Computed values

r2SCAN meta-GGA predicts that Cu3Sn (P6_3/mmc) has an E_form of 0.0 eV/atom. Measurements on Cu3Sn (ε) find a formation enthalpy of -30 kJ/mol.
HSE06 hybrid DFT predicts that WIr2Al (110) (P4/mmm) (8.0 Å slab) (remark: doubtful: it includes the strain energy of another functional's geometry) has a specific surface energy of 3.2 J/m².
HSE12s gives Ta2Mo2S7Te (P3m1) a density of electronic states g(E) within roughly 0.4 eV on either side of the Fermi level of 0.324 states/eV per atom.
MACE-MPA-0 (machine-learned potential) gives IrRh2CoAl4 (10-10) (R-3m) (3.6 Å slab) a specific surface energy of 2.3 J/m².